Computed values

Within DFT (r2SCAN), a (1-13) slab of Li4TeO5 (space group P-1) (Li4TeO5-terminated, with Li4TeO5 beneath) is found to have a shift of the outer Te atoms toward the vacuum, relative to the slab midplane of -0.02 Å.
Al and Pd on each other's sites in LaPdAl3 (space group I4mm) (charge: 0) was studied in DFT (r2SCAN), where its formation energy of a close antisite pair equals 0.11 eV.
Within r2SCAN+rVV10, a (011) slab of C16H12NiO12 (space group P-1) (O-terminated, with H and CH beneath, from the bulk band edges) is found to have an E_vac − E_VBM of 6.54 eV.
Within r2SCAN+rVV10 with HSE06 band edges, antisite tin on the titanium sublattice in ilmenite-type TiSnO3 (space group R-3) (under the most favorable growth conditions for the defect) is found to have a defect formation energy with EF halfway between the VBM and CBM of 0.66 eV.
Within r2SCAN+rVV10, the (001) surface of RbAgUS3 (space group Cmcm) (ending in RbAgS over S and, on the other side, ending in S over U) is found to have an average surface energy of 0.65 J/m2 and an azimuthally averaged mean surface stress (tensile > 0) of -0.1 N/m.
Within r2SCAN with HSE06 band edges, Si on Al's site in CuAu-ordered GaAlAs2 (space group P-4m2) (in the growth that favours it most) is found to have an E_form at the VBM (q = +1) of -0.57 eV, an E_form at the VBM (q = 0) of 1.25 eV and an E_form at the VBM (q = -1) of 3.40 eV.
The (101) surface of AgCrHfS4 (space group Imma) (ending in half a plane of Cr over Ag, from the bulk band edges) was studied in DFT (r2SCAN), where its E_vac − E_VBM equals 4.99 eV.
Substitutional silicon paired with substitutional phosphorus in diamond-cubic germanium (space group Fd-3m) was studied in DFT (r2SCAN), where its association energy for P(Ge)[1+] + Si(Ge)[0] → (P(Ge)-Si(Ge))[1+] (positive if bound) equals 0.01 eV.
N on Al's site in ScAl3N4 (space group Cm) (site 2a at 0.49 0 0.49) was studied in hybrid DFT (HSE06), where its trap level Et − Ev (0/2+) equals 1.71 eV, its trap depth Ec − Et (0/2+) equals 3.32 eV, its trap level Et − Ev (1−/0) equals 2.84 eV, its trap depth Ec − Et (1−/0) equals 2.19 eV, its trap level Et − Ev (4−/3−) equals 4.56 eV and its trap depth Ec − Et (4−/3−) equals 0.47 eV.
Within r2SCAN with HSE06 band edges, a potassium monovacancy in KZn2(BO3)Cl2 (space group R32) is found to have a trap level Et − Ev (1−/0) of 1.20 eV and a trap depth Ec − Et (1−/0) of 4.39 eV.
Within r2SCAN with HSE06 band edges, ZnPtF6 (space group R-3) (remark: only lower bounds) is found to have a p-type Fermi-level pinning energy relative to the valence band maximum of -0.78 eV and an n-type Fermi-level limit below the conduction band edge of 0.46 eV.
The (100) surface of HoCo2In (space group Pmma) (ending in HoCoIn over Co) was studied in DFT (r2SCAN), where its work function Φ equals 3.76 eV.
Within hybrid DFT (HSE06), a (001) slab of chalcopyrite In0.5Ga0.5Sb (terminated by a half-occupied layer of Sb, with InGa beneath, from the bulk band edges) is found to have an electron affinity of 4.21 eV.
Within DFT (r2SCAN), N migration by the interstitial mechanism in SnO2 (rutile, charge +3) (remark: this method missed its lab check) is found to have a migration barrier along [0 0 1] of 0.62 eV.
A (10-2) slab of K2Co(CO3)2·4H2O (space group P2_1/c) (H-terminated, with K beneath) was studied in r2SCAN+U+rVV10, where its shift of the outer H atoms toward the vacuum, relative to the slab midplane equals -0.22 Å.
Within DFT (r2SCAN), a neutral strontium monovacancy in strontium chromate(VI) (space group P2_1/c) (Sr-rich growth conditions) is found to have a change in total magnetic moment of 0.0 μ_B.
A (001) slab of Cd2SnSiP4 (space group I-4) (terminated by a half-occupied layer of CdSn, with 2 P beneath, from the bulk band edges) was studied in DFT (r2SCAN), where its E_vac − E_VBM equals 4.62 eV.
An antimony substitutional on germanium in kesterite-type CZGS was studied in hybrid DFT (HSE06), where its trap level Et − Ev (0/1+) equals 0.90 eV, its trap depth Ec − Et (0/1+) equals 1.00 eV, its trap level Et − Ev (1−/0) equals 1.37 eV and its trap depth Ec − Et (1−/0) equals 0.53 eV.
A (103) slab of BaOs2P2 (space group I4/mmm) (Os-terminated, with P beneath) was studied in DFT (r2SCAN), where its work function Φ equals 3.93 eV.
A silicon substitutional on antimony in 6H-perovskite Ba3MgSb2O9 was studied in hybrid DFT (HSE06), where its trap level Et − Ev (0/1+) equals 1.20 eV, its trap depth Ec − Et (0/1+) equals 3.62 eV, its trap level Et − Ev (1−/0) equals 1.47 eV and its trap depth Ec − Et (1−/0) equals 3.35 eV.
Within DFT (r2SCAN), Mg migration by the vacancy mechanism in HfO2 (space group P21/c) (monoclinic, on Hf's site, paired with a vacancy of Hf, charge -6) (remark: The guest and the vacancy have formal charges of one sign, so they may repel, and be kept together only by the definition) is found to have a migration barrier along [0 0 1] of 2.11 eV, an energy at the top of the highest solute-atom jump of 1.87 eV, an upper bound on the migration barrier in the (1 0 0) plane of 2.46 eV and an upper bound for the barrier height of long-range 3-D migration of 3.42 eV.
Within DFT (r2SCAN), a (111) slab of B2 YIn (space group Pm-3m) (Y-terminated, with In beneath) is found to have a work function Φ of 2.67 eV.
Within DFT (r2SCAN), a (001) slab of Pt3Ge (space group I4/mcm) (terminated by a half-occupied layer of Pt, with PtGe beneath) is found to have a mean in-plane tensile surface stress of 0.4 N/m.
F on O's site in Hf2ON2 (space group P1) (site 1a at 0.52 0.99 0.7) was studied in r2SCAN with HSE06 band edges, where its trap level Et − Ev (0/1+) equals 3.15 eV and its trap depth Ec − Et (0/1+) equals 0.02 eV.